cubic Co2 Mg1 Si1 [Fm3̄m, #225] by GGA-PBEsol → second-order elastic constant C44 112.3 GPa, Poisson's ratio (Voigt–Reuss–Hill average) 0.276, longitudinal sound speed in the polycrystalline material 7.058 km/s, polycrystalline transverse sound velocity 3.927 km/s, Debye characteristic temperature from elastic data 581.8 K
tetragonal Li5 P1 Se1 [P4/mmm, #123] by HSE → E_f -1.0 eV per atom
cubic Pd1 Si2 [Fm3̄m, #225] by GGA-PBEsol (remark: without LO-TO splitting) → highest phonon wavenumber at q = 0 (without LO–TO splitting) 271 cm⁻¹
Ti3Al4 [I4/mmm] by AM05 → electronic density of states near the Fermi level (within about 0.2 eV) 0.783 states/eV per atom
tetragonal As3 K1 Mg4 [P4/mmm, #123] by r²SCAN → E_f -0.8 eV per atom
tetragonal Ge2 La1 Ru2 Sr1 [P4mm, #99] by r²SCAN → E_f -0.6 eV per atom
scheelite-type calcium molybdate by vdW-DF-cx → second-order elastic constant C33 127.0 GPa, second-order elastic constant C44 36.24 GPa, Poisson's ratio (Voigt–Reuss–Hill average) 0.295, longitudinal sound speed in the polycrystalline material 5.596 km/s, polycrystalline transverse sound velocity 3.017 km/s, Debye characteristic temperature from elastic data 427.0 K; vs measured: C33 = 126 GPa (single crystal, 293 K), C44 = 36.9 GPa (tetragonal 4/m, single crystal), Poisson's ratio = 0.291 (293 K, Hill average from single-crystal elastic constants), longitudinal speed of sound = 5.634 km/s (293 K, Hill average from single-crystal elastic constants), transverse speed of sound = 3.066 km/s (tetragonal, single crystal, 298 K, Hill average of single-crystal constants, adiabatic, ultrasonic pulse), Debye temperature = 432.8 K (298 K, from elastic constants, Hill average from single-crystal elastic constants, ultrasonic pulse)
TaMnCu6 [P4/mmm] by rVV10 (remark: without LO-TO splitting) → highest phonon wavenumber at q = 0 (without LO–TO splitting) 258 cm⁻¹
Mg2Cd2ZnS5 [P1] by PET-OMAD-S+D3(BJ) (machine-learned potential) → volume per atom 22 Å3/atom
LuTaO4 [Cmc21], +3% uniaxial strain along [001] by HSE → calculated smallest valence-to-conduction band gap at the same k-point 5.326 eV
Ga3Al2As2Sb3 [I-4m2] by MACE-MPA-0 (machine-learned potential) → second-order elastic constant C44 38.34 GPa, Poisson's ratio (Voigt–Reuss–Hill average) 0.282, Vickers hardness HV from an empirical formula 4.170 GPa, longitudinal sound speed in the polycrystalline material 4.370 km/s, polycrystalline transverse sound velocity 2.410 km/s, Debye characteristic temperature from elastic data 265.9 K
FePt [Pmma] by optB88-vdW → magnetic moment per atom 0.0 μB/atom; vs measured: FePt (L1_0, P4/mmm): saturation moment per atom = 1.7 μB (approximate value, magnetometry)